| compound | space group | system | functional | result |
|---|---|---|---|---|
| Cr2InB2 | Cmmm | +3% uniaxial strain along [010] | SevenNet-l3i5 (machine-learned potential) | E_strain 3.325 meV atom⁻¹; axial stress under uniaxial loading (tensile positive) 3.177 GPa |
| chalcopyrite ZnGeP2 | I-42d | -0.5% biaxial strain in the (110) plane | PBEsol | E_strain 0.558 meV atom⁻¹; average in-plane stress (tensile positive) -0.913 GPa |
| ordered Cs0.5K0.5HS | Pm | +2% equibiaxial strain in (100) | PBEsol | E_strain 0.988 meV atom⁻¹; average in-plane stress (tensile positive) 0.303 GPa |
| Cu2O | Pn-3m | +4.5% shear strain between [110] and [001] | PBEsol | E_strain 0.350 meV atom⁻¹; shear stress 0.209 GPa |
| Cs5AgCl4 | I4/mmm | -0.8% uniaxial strain along [001] | PBEsol+D3(BJ) | E_strain 0.373 meV atom⁻¹; axial stress under uniaxial loading (tensile positive) -0.323 GPa |
| ordered In0.5Ga0.5P0.25Sb0.75 | P3m1 | uniaxial strain ∥ [0001]: +0.8% | r²SCAN | E_strain 0.611 meV atom⁻¹; axial stress under uniaxial loading (tensile positive) 0.821 GPa |
| TeSe3O12 | P2 | +1.5% shear strain between [001] and [010] | CHGNet 0.3.0 (machine-learned potential) | E_strain 0.287 meV atom⁻¹; shear stress 0.534 GPa |
| BeTe | F-43m | +6.75% shear strain between [110] and [001] | GFN1-xTB (tight binding) | E_strain 22.74 meV atom⁻¹; shear stress 5.063 GPa |